DFT-r2SCAN predicts that Ga6CuNi (Cmmm) has a Cu quadrupolar coupling constant CQ (absolute value) of 8.14 MHz and a highest nuclear quadrupole resonance frequency of copper of 4.18 MHz. DFT-r2SCAN predicts that MnNbP (P-62m) has a Nb 4d PDOS per atom integrated over occupied states of 4.5, an EF-referenced center of mass of the occupied Nb 4d partial DOS of -3.26 eV, a Mn 3d PDOS per atom integrated over occupied states of 5.8, an EF-referenced center of mass of the occupied Mn 3d partial DOS of -2.69 eV, a P 3p PDOS per atom integrated over occupied states of 3.7 and an EF-referenced center of mass of the occupied P 3p partial DOS of -5.51 eV. DFT-r2SCAN gives TmPb2SbO6 (C2/m) a ΔHf of -2.10 eV/atom. DFT-r2SCAN predicts that AlPtCa (Pnma) has an EFG Vzz (Ca) of 1.87 ×10²¹ V/m², a calcium electric field gradient (EFG) asymmetry parameter of 0.21, a Ca quadrupolar coupling constant CQ (absolute value) of 1.84 MHz, a highest nuclear quadrupole resonance frequency of calcium of 0.393 MHz, an EFG Vzz (Al) of -1.05 ×10²¹ V/m² and an aluminum electric field gradient (EFG) asymmetry parameter of 0.15.